Simulation summary

(001)-oriented anatase TiO2 after surface hydroxylation (4.7 × 10¹⁴ terminal OH groups/cm²), surface Ti atom (bonded to 5 O, and to S of the adsorbate; 1.6 Å below the adsorbate-free surface's top heavy atom) beside intact adsorbed HexSH, coverage = 0.78/nm2 | r²SCAN+rVV10 (remark: the real surface's full reconstruction is left out) | shortest Ti–O bond: 1.83 Å | length of the longest titanium–oxygen bond: 1.98 Å | Ti–S(ads) bond length: 2.74 Å